DFT results

Formula & Space group & System & Method & Remark & Principal ¹⁷O hyperfine value (smallest in size) [MHz] & Principal ¹⁷O hyperfine value (middle in size) [MHz] & Principal ¹⁷O hyperfine value (largest in size) [MHz] & Core-polarization part of the isotropic ¹⁷O hyperfine coupling [MHz] \\
\hline
α-quartz silicon dioxide & P3$_{2}$21, trigonal & Ge$_{Si}$–S$_{O}$, charge -1, spin 1/2, about C1 symmetry, nucleus: O with 2 Si at 1.60 to 1.62 Å, 4.24 Å from the atom with the most spin & HSE06 & a lower, rearranged state exists & -5.48 & -5.62 & -8.88 & 0.70 \\
theta-aluminum oxide & - & Ga$_{Al}$–Mg$_{Al}$, charge +1, spin 1, on the Al site with 4 O at a mean 1.77 Å and the Al site with 6 O at a mean 1.93 Å, about C1 symmetry, nucleus: O with 2 Al at 1.83 to 1.97 Å and 1 Mg at 2.12 Å, with the most spin & HSE06 & - & 35.4 & 36.0 & -147 & 51.0 \\